Computed values

CdCl₆Ti, freestanding sheet
functional: AM05
electron affinity χ: 5.70 eV

GeSi₄Sn in Imm2, (010) surface plane, 18.0 Å film, hydrogen-capped
functional: PBEsol
electron affinity χ: 3.82 eV

NSc, (001) surface slab, about 9 Å thick, with Al for the outermost Sc
functional: PBE
electron affinity χ: 4.82 eV

BInP₂ in R3m, (112̄0) surface plane, 7.3 Å film
functional: PBE
electron affinity χ: 4.44 eV

2H-GaP, (101̄0) surface plane, 10.1 Å film
functional: HSE06@PBE
electron affinity χ: 3.52 eV
measured: GaP (cubic, F-43m): electron affinity 4 eV

ordered Ge₀.₈Si₀.₂ in C2/m, (100) surface plane, 11.5 Å film, hydrogen-capped
functional: rev-vdW-DF2
electron affinity χ: 3.43 eV

wurtzite GaAs in P63mc, (11-20) surface, 10.0 Å film
functional: HSE06@PBE
electron affinity χ: 3.65 eV
measured: GaAs (cubic, F-43m): electron affinity 4.07 eV

wurtzite BP in P6₃mc, (112̄0) surface plane, 8.0 Å film
functional: PBEsol
electron affinity χ: 4.63 eV

A-type Lu₂O₃ in P3̄m1, (0001) surface plane, 17.3 Å film
functional: PBE
electron affinity χ: 2.67 eV
measured: Lu2O3 (Ia-3): electron affinity 2 eV

PtS₂Se₂Zr in Pm, freestanding sheet, 1 layer
functional: rev-vdW-DF2
remark: doubtful
electron affinity χ: 5.42 eV

BiSbSe₃ in Pnma, (100) surface plane, 17.4 Å film
functional: HSE06
electron affinity χ: 4.27 eV

CdPSbSn in R3m, (112̄0) surface plane, 4.4 Å film
functional: PBE+D3
electron affinity χ: 4.25 eV

rhombohedral Al₄C₃, (112̄0) surface plane, 5.0 Å film
functional: r2SCAN
electron affinity χ: 4.25 eV

AsBrCd₂ in P3m1, (112̄0) surface plane, 9.0 Å film
functional: PBE+D3
electron affinity χ: 4.29 eV

antifluorite Mg₂Pb, (111) surface plane, 4.0 Å film
functional: r2SCAN
electron affinity χ: 3.29 eV

N₃NaSi₂ in Cmc2₁, (110) surface plane, 14.3 Å film
functional: revTPSS
electron affinity χ: 1.11 eV